Computed values

Within r2SCAN ΔSCF on r2SCAN+rVV10 geometries, a Cl atom (bonded to Mo, and to Hf of the surface; accepting an H bond from N) of intact adsorbed MoO2Cl2 on aminated (001) surface of monoclinic HfO2 with 3.8 bridging NH2 and 3.8 bridging OH groups per nm² (coverage 0.95 per nm²) (remark: its lab check passed, but had no case like this; the surface is metastable, as it has a lower form) is found to have a binding energy Eb of the chlorine 2p3/2 level with respect to the vacuum level of the surface without adsorbates (calibrated to one measured line) of 202.79 eV.